When CH3N(CH)CH3* on Ru(0001) is calculated with optB88-vdW//rev-vdW-DF2 (remark: the same calculation in rev-vdW-DF2 missed its lab check; some starts fell apart, so it may be short-lived), the ΔE_f (vs. CH4(g), NH3(g), H2(g)) is 1.93 eV. We ran RPBE//rev-vdW-DF2 on CNH2(ads) on CoAl(110) with Al/Co termination (remark: the same calculation in rev-vdW-DF2 missed its lab check) and found that its ΔE_f (vs. CH4(g), NH3(g), H2(g)) is 1.25 eV. When atomic P adsorbed on Ni/Si-terminated NiSi(010) (axes b < a < c) is calculated with optB88-vdW//rev-vdW-DF2 (remark: the same calculation in rev-vdW-DF2 missed its lab check), the formation energy relative to PH3(g) and H2(g) is -1.38 eV. We ran DD-PBE0 on a peroxide-type STH defect (q = +2) in a-InGaZnO4 (3 K/ps quench) (on atoms within a few Å of an O site at the top of the valence band, originally bonded to Ga at 1.84 Å, Ga at 1.90 Å, Zn at 1.97 Å, In at 2.22 Å, Fermi level at the conduction band minimum, against the perfect film) (remark: a learned potential made the glass; not checked against measurements, and a related check on crystals missed; one site in one model) and found that its defect formation energy E^f[X^q] for q = +2 is 4.30 eV. We ran HSE06 on oxygen interstitial (O_i) in amorphous In-Ga oxide with In:Ga = 2:1 (peroxo site (q = 0 geometry), O(1)–In 2.15/2.15 Å, O(2)–Ga 1.93 Å, O(2)–In 2.30 Å, E_F = E_CBM, vs. ½O2) (remark: a learned potential made the glass; not checked against measurements, and a related check on crystals missed; one site in one model) and found that its defect formation energy E^f[X^q] for q = 0 is 1.18 eV and its defect formation energy E^f[X^q] for q = -2 is 0.16 eV. We ran optB88-vdW//rev-vdW-DF2 on atomic O adsorbed on Ir(111) precovered with 9.7 O per nm² (1.03 nm² cell) (remark: the same calculation in rev-vdW-DF2 missed its lab check on clean surfaces; the search may have missed a lower arrangement of the layer) and found that its formation energy relative to H2O(g) and H2(g) is 1.60 eV and its adsorption energy difference from the bare surface (positive if weaker) is 1.20 eV. We ran r2SCAN on the N_O defect in a-In-Zn-O (In/Zn = 1/3) (O site with initial bond lengths O–Zn 1.98, 2.03, 2.04 Å and O–In 2.06 Å, Fermi level at the CBM, chemical potentials from ½N2 and ½O2) (remark: a learned potential made the glass; not checked against measurements, and a related check on crystals missed; one site in one model) and found that its defect formation energy E^f[X^q] for q = +1 is 5.07 eV and its defect formation energy E^f[X^q] for q = -1 is 4.41 eV. When Cl on O's site in amorphous In-Ga oxide (In:Ga = 1:5) (at an O site originally bonded to Ga at 1.85 Å, Ga at 1.86 Å, In at 2.18 Å, Fermi level at the conduction band minimum, against ½Cl2 and ½O2) is calculated with HSE06 (relaxed in HSE06) (remark: a learned potential made the glass; not checked against measurements; one site in one model), the defect formation energy E^f[X^q] for q = +1 is 2.42 eV. We ran RPBE//rev-vdW-DF2 on BH2 adsorbed on Mo(111) (remark: the same calculation in rev-vdW-DF2 missed its lab check) and found that its formation energy relative to BH3(g) and H2(g) is -2.10 eV. We ran r2SCAN on nitrogen vacancy near the Si4O5N2/Si(001) interface (d = 3.7 Å into a-Si4O5N2 from interface 2, 3 Si nearest neighbors, E_F − E_V(Si) = 0, N2-molecule chemical potential) (remark: one site in one model; the defect moves or rebonds away from this site; not checked against measurements) and found that its E^f (q = +1) is 3.56 eV. We ran r2SCAN on the F_O defect in a-Ga-Zn-O (Ga/Zn = 1/5) (O site, original bond lengths 1.80 Å (Ga), 1.89 Å (Zn), 1.98 Å (Zn), Fermi energy at the CBM, relative to ½F2 and ½O2) (remark: a learned potential made the glass; not checked against measurements; one site in one model; the ion has left its site, so it's more like an interstitial near a neutral vacancy) and found that its defect formation energy E^f[X^q] for q = -1 is 1.14 eV. When interstitial O in amorphous In-Ga-Zn oxide (In:Ga:Zn = 2:1:1) (at a site where it rests at charge 0 as a peroxide ion, with O bonded to In at 2.25 Å, In at 2.27 Å, In at 2.28 Å, and O bonded to In at 2.15 Å, In at 2.59 Å, Fermi level at the conduction band minimum, against ½O2) is calculated with HISS (remark: a learned potential made the glass; not checked against measurements, and a related check on crystals missed; a single hole may be bound too weakly; one site in one model; a lower form of another sort isn't counted), the defect formation energy E^f[X^q] for q = -1 is -0.47 eV.